Within rVV10, a two-dimensional crystal of GeC [P2/m] (number of layers: 3) is found to have an average nearest-neighbor distance of 1.678 Å, a height difference Δz between the highest and lowest atoms of 16.10 Å and an average spacing between neighboring layers of 6.340 Å.
NbNi14Zn [P4/mmm] was studied in MS-B86bl, where its density of electronic states g(E) within roughly 0.4 eV on either side of the Fermi level equals 0.937 states/eV per atom, its spin polarisation near the Fermi level equals -57.97 % and its largest local magnetic moment (spin contribution) equals 0.957 μB.
The (110) surface of MgScHfFe [P4mm] (4.3 Å film) was studied in PET-OMat-S (machine-learned potential), where its surface formation energy equals 1.16 J m-2.
TaW3Mo2N6 [Cm] was studied in r²SCAN+SOC, where its density of electronic states g(E) within roughly 0.4 eV on either side of the Fermi level equals 0.476 states/eV per atom.
Ag3In2GaSe6 [C2] was studied in M05-2X, where its theoretical largest gap near E_F equals 3.692 eV and its theoretical gap between the highest occupied and lowest unoccupied levels equals 3.692 eV.
TiWRu3CoNi2 [P-4m2] was studied in DFT (r2SCAN), where its unit-cell parameter a equals 3.703 Å, its c equals 7.471 Å, its ρ equals 11.53 g/cm^3, its average nearest-neighbor distance equals 2.587 Å, its average distance from Co to its 12 nearest neighbors equals 2.592 Å and its average distance from Ni to its 12 nearest neighbors equals 2.626 Å.
FeCoZn(110) surface [I4mm] (10.1-Å-thick slab) was studied in TM, where its density of electronic states g(E) within roughly 0.2 eV on either side of the Fermi level equals 0.561 states/eV per atom, its spin polarisation near the Fermi level equals -37.21 % and its largest local magnetic moment (spin contribution) equals 2.763 μB.
CuHg2AlTe4 [Pmn21] was studied in LAK (remark: doubtful: it includes the strain energy of another functional's geometry), where its formation energy equals -0.20 eV atom⁻¹.